Task: estimate the optB88-vdW//rev-vdW-DF2 result for the reaction SiH2Cl* → SiH2* + Cl* on Si-terminated PtSi(011) (axes b < a < c) (remark: not checked against measurements).
Answer: ΔEr (each adsorbed species calculated separately) -0.27 eV

Task: estimate the r2SCAN ΔSCF result for the Al–H complex (Al_{Ga}–H_{i}) in β-gallia (charge +1, on the Ga site with 6 O at 1.94 to 2.08 Å, atom: Al with 6 O at 1.87 to 1.98 Å, part of the defect) (remark: such values missed their lab check, which had only other elements).
Answer: Al 2p BE shift referenced to the aluminum-on-gallium defect with charge 0 0.36 eV, initial-state contribution to the Al 2p core-level shift relative to substitutional Al on the Ga site in charge state 0 0.36 eV and final-state screening term in ΔEB(Al 2p) relative to Al_Ga(q = 0) 0.00 eV

Task: estimate the r2SCAN ΔSCF on r2SCAN+rVV10 geometries result for an O atom (in CO; bonded to C) of reacted Mo(CO)6 (split into C5MoO5 (on Ni and Si) and CO (on Ni)) on bare NiSi (010) substrate (Pnma axes, b < a, c) (coverage 0.89 per nm²) (remark: its lab check passed, but had no case like this; the thin slab distorts; the surface is metastable, as it has a lower form; other products may be lower).
Answer: Fermi-referenced O 1s XPS binding energy calibrated to a single measured peak 532.79 eV

Task: estimate the DD-PBE0 result for O-site vacancy in amorphous quaternary In–Ga–Zn–O, In:Ga:Zn = 1:2:1 (171-atom sample no. 8, Fermi level at the conduction band minimum, against ½O2) (remark: a learned potential made the glass; not checked against measurements).
Answer: formation energy at the most stable site in charge state 0 2.58 eV

Task: estimate the DFT (r2SCAN) result for a Ga atom (bonded to 4 O; 3.66 Å from the defect) at interstitial H (charge -1; as H on metal; nearest metals Ga at 1.6 Å, Ga at 2.5 Å, In at 2.7 Å, Ga at 2.9 Å and Ga at 3.4 Å) in a-InGaZnO (In:Ga:Zn = 1:4:1) (remark: such values missed their lab check; a learned potential made the glass; usually not the lowest form at this charge).
Answer: C_Q (e²qQ/h) of ⁷¹Ga -7.9 MHz and EFG tensor asymmetry 0.37

Q: What does DFT (r2SCAN) give for an O atom (bonded to 3 In and 1 Zn at 2.00 to 2.20 Å) in non-crystalline InGaZnO4 formed by cooling at 270 kelvin per picosecond (defect-free, quenched sample 3) (remark: such values missed their lab check; a learned potential made the glass)?
A: The C_Q (e²qQ/h) of ¹⁷O is 3.33 MHz and the EFG tensor asymmetry is 0.70.

Task: estimate the ωB97M-V//ωB97X-D3(BJ) result for gaseous C2N2 (name: cyanogen).
Answer: energy change of the cation on relaxation from the neutral geometry -0.17 eV

Q: What does DFT-PBEsol give for interfacial H in the Cu(111)/Si3N4(0001) coincidence interface (beta polymorph of Si3N4) (one solute atom per 0.50 nm², matched at 9:1 surface cells, rotated by 0°, Si3N4 strained by -0.3% and -0.3%) (remark: not checked against measurements; an idealized interface, with no sites tried inside the Si3N4)?
A: The minimum segregation energy over all sites, relative to an interstitial site in bulk Cu (negative if bound) is -0.16 eV.

Q: What does transition-state theory on optB88-vdW//r2SCAN+rVV10 give for the reaction [C5H9O2]* + Ru(EtCp)2 → EtCp* + [C5H9O2]Ru(EtCp) (Ru(EtCp)2 = bis(ethylcyclopentadienyl)ruthenium) at a full inhibitor layer of pivalic acid (bound by tBuCOOH + NH2* → C5H9O2* + NH3; 3.4 per nm²) on a-Si3N4 surface bearing 4.3 NH2 groups and 4.3 NH groups per nm² (1.16 nm² cell, gas at 10 Pa) (remark: not checked against measurements; from a constrained structure, not a true saddle; its edge-sharing tetrahedra may be unusually reactive; one patch of a glass that a learned potential made; other bonds change too; the final products' energy is unknown; the slab has a lower form; with estimated vibrations)?
A: The log10 of the site-normalized net reaction rate in s⁻¹ at 150 °C, with competing channels neglected is -101.1, the log10 of the site-normalized net reaction rate in s⁻¹ at 250 °C, with competing channels neglected is -82.0 and the log10 of the site-normalized net reaction rate in s⁻¹ at 350 °C, with competing channels neglected is -69.1.

Q: What does hybrid DFT (HSE06) give for B on Ga's site next to interstitial N in wurtzite GaN (P63mc) (charge 0, spin 1/2, about Cs symmetry)?
A: The total spin population on the B atoms is 0.00 electrons, the total spin population on the Ga atoms is 0.05 electrons and the total spin population on the N atoms is 0.95 electrons.

Q: What does HSE06 on r2SCAN geometries give for an O atom (bonded to 2 Ga and 1 Zn; 3.95 Å from the defect) at interstitial H (charge +1; as a hydroxyl; nearest metals Zn at 2.4 Å, Zn at 2.6 Å, In at 2.7 Å, In at 2.7 Å and In at 2.8 Å) in a-InGaZnO (In:Ga:Zn = 2:2:1) (remark: such values missed their lab check; a learned potential made the glass)?
A: The C_Q (e²qQ/h) of ¹⁷O is 6.57 MHz.

Task: estimate the RPBE ΔSCF on r2SCAN+rVV10 geometries result for a C atom (bonded to 3 C and Ga; one of 3 alike) of gaseous tris(tert-butyl)gallium (Ga(tBu)3) (isolated molecule) (remark: its lab check passed, but lacked some of these elements).
Answer: C 1s core ionization energy (vacuum-level reference, calibrated using one measured peak) 289.47 eV and shift in C 1s core ionisation energy relative to carbon attached to 4 H in CH4 gas -1.37 eV

Task: estimate the PBE0-D3(BJ)//ωB97X-D3(BJ) result for the gas-phase dissociation WHCl4 → WCl4 + H (remark: not checked against measurements).
Answer: dissociation energy at 0 K 1.83 eV

Q: What does optB88-vdW//r2SCAN+rVV10 give for the reaction [C6H5N]H* + MoO2Cl2 → [C6H5N]MoO2Cl* + HCl at a full inhibitor layer of aniline (bound by aniline + OH* → C6H6N* + H2O; 2.7 per nm²), less one molecule per cell, on amorphous MoO3 slab with a surface OH density of 4.1 per nm², modeling the native oxide on molybdenum (1.46 nm² cell) (remark: not checked against measurements; a structure isn't fully relaxed; from a constrained structure, not a true saddle; one patch of a glass that a learned potential made)?
A: The ΔETS (vs. separated reactants) is 0.51 eV and the activation energy from the adsorbed state is 1.65 eV.

Task: estimate the transition-state theory on CCSD(T)//PBE0-D3(BJ) result for the gas-phase reaction B(tBu)Cl2 → BHCl2 + Me2C=CH2 (remark: not checked against measurements).
Answer: log10 of the high-pressure-limit unimolecular rate constant k∞ in s⁻¹ at 200 °C -7.3, log10 of the high-pressure-limit unimolecular rate constant k∞ in s⁻¹ at 300 °C -3.9 and log10 of the high-pressure-limit unimolecular rate constant k∞ in s⁻¹ at 400 °C -1.4

Task: estimate the rev-vdW-DF2 result for the dissociation of adsorbed MoO(CH2CHCH2) into adsorbed Mo(CH2CHCH2) and O on Mo(110) (remark: this method puts whole depositions too far uphill).
Answer: ΔEr (each adsorbed species calculated separately) 0.08 eV

Task: estimate the scalar-relativistic Hartree-Fock result for a pair of neutral P and Ru atoms in vacuum (lowest electronic state found, classical scattering by the repulsive part of the potential, by centre-of-mass energy) (remark: not checked against measurements).
Answer: transport cross-section σtr at E = 100 eV 3.71 Å², transport cross-section σtr at E = 300 eV 2.30 Å², transport cross-section σtr at E = 1000 eV 1.16 Å² and transport cross-section σtr at E = 3000 eV 0.561 Å²

Q: What does rev-vdW-DF2//r2SCAN+rVV10 give for the reaction SnCl2(g) → SnCl2* (addition to dangling bonds; the Sn atom bridges the two sites) at two bonded surface atoms (bare Si and bare Si) on otherwise H-covered Si(110) (1.25 nm² cell) (remark: not checked against measurements)?
A: The reaction energy from separated reactants to product is -0.91 eV.

Task: estimate the LAK on r2SCAN geometries result for a Zn atom (bonded to 4 O; 3.92 Å from the defect) at an O vacancy holding one H (charge +1; as H on metal; the missing O was bonded to 2 Ga and 1 Zn; nearest metals Ga at 1.8 Å, Zn at 1.9 Å, Zn at 2.5 Å, Ga at 3.2 Å and Zn at 3.6 Å) in amorphous GaZnO_x (Ga/Zn = 1/2) (remark: such values missed their lab check; a learned potential made the glass; includes a lasting rearrangement of the glass).
Answer: ⁶⁷Zn quadrupolar coupling constant C_Q 27.4 MHz

Q: What does r2SCAN-D4//ωB97X-D3(BJ) give for gaseous ZnCl2(OH2) (name: aquadichlorozinc) (remark: not checked against measurements)?
A: The ionization energy without geometry relaxation is 10.33 eV, the adiabatic ionization energy is 10.18 eV, the vertical electron affinity is 0.26 eV, the electron affinity (adiabatic, anion in loosely held pieces) is 1.10 eV and the vertical detachment energy of the anion (weakly bound fragments) is 2.98 eV.

Q: What does transition-state theory on ωB97M-V//r2SCAN+rVV10 give for the reaction [C5H6N]* + Ru(tmm)(CO)3 → [C5H6N]Ru(tmm)(CO)2* + CO (Ru(tmm)(CO)3 = tricarbonyl(trimethylenemethane)ruthenium) at a full inhibitor layer of pyridine (bound by pyridine + H* → C5H6N*; 1.4 per nm²), less one molecule per cell, on a-TiO2 with an OH site density of 4.1 sites/nm² (1.46 nm² cell, gas at 10 Pa) (remark: not checked against measurements; a product has no bond to the surface, and might desorb; an unconfirmed saddle; one patch of a glass that a learned potential made; with estimated vibrations)?
A: The log10 of the site-normalized net reaction rate in s⁻¹ at 150 °C, with competing channels neglected is -15.3, the log10 of the site-normalized net reaction rate in s⁻¹ at 250 °C, with competing channels neglected is -12.6 and the log10 of the site-normalized net reaction rate in s⁻¹ at 350 °C, with competing channels neglected is -10.7.

Task: estimate the DFT (r2SCAN) result for a Zn atom (neighbours O at 1.91, 1.94, 1.96 and 2.04 Å; nearest metal Zn at 3.13 Å; 2.82 Å from the defect) at an O vacancy holding two H (charge +1; as two H on metals; the missing O was bonded to 2 Ga and 1 Zn; nearest metals Ga at 1.7 Å, Zn at 1.8 Å, Ga at 2.9 Å, Zn at 3.5 Å and Zn at 3.5 Å) in amorphous GaZnO_x (Ga/Zn = 1/5) (remark: a learned potential made the glass; this form is never the stable one in HSE06).
Answer: integrated s spin density within the atom's PAW sphere -0.001 electrons, p-orbital spin population in the atom's PAW sphere -0.001 electrons and d-orbital spin population in the atom's PAW sphere 0.001 electrons

Q: What does rev-vdW-DF2 give for HN(CH3)2_ads → N(CH3)2_ads + H_ads on silicon-terminated Mo3Si(110)?
A: The nitrogen-hydrogen distance in the activated complex (bond being broken) is 1.57 Å, the magnitude of the TS imaginary frequency with the slab atoms held fixed is 1234 cm⁻¹, the q_ads(TS), net Bader charge is -0.59 e and the zero-point energy correction to the forward activation energy is -0.27 eV.

Q: What does HSE06 on r2SCAN+rVV10 geometries give for wurtzite AlN doped with 16.7% Lu on the cation sites ((0001) film at +2% biaxial strain, one quasi-random Al40Lu8N48 cell, lowest unconstrained path found for polarization reversal in 48 formula units)?
A: The calculated E_gap (at the transition state) is 4.18 eV.